Formula & Space group & Theory & Result \\
\hline
Bi2Se3 & P-3c1 & rev-vdW-DF2 & total magnetic moment per atom 0.00 μ_B/atom \\
Ag$_3$TaTe$_4$ & P-43m & r²SCAN+rVV10 & theoretical density 6.57 g/cm³; energy above the convex hull of competing phases 0 meV atom⁻¹; cohesive energy of the solid 3.70 eV/atom \\